Calculated properties

crystal & symmetry & case & method & volume [Å³/atom] \\
\hline
Hg2Cd3Se3Te2 & Cm & - & PBEsol & 31 \\
AgSbSn2 & P4/mmm & - & SCAN+rVV10 & 24 \\
hexagonal TiZnO3 & - & - & LAK & 11 \\
CdZnMg2Se4 & Cm & under biaxial strain of +1% in the (010) plane & LDA & 26 \\
Hf2SiO & P6_3/mmc & under biaxial strain of +1% in the (0001) plane & r2SCAN & 15 \\
CdCs2Cl3I & I4mm & - & r2SCAN & 37 \\
MoTiSe4 & P-6m2 & - & BEEF-vdW & 23 \\
SnHf3H & Pm-3m & - & optB88-vdW & 18 \\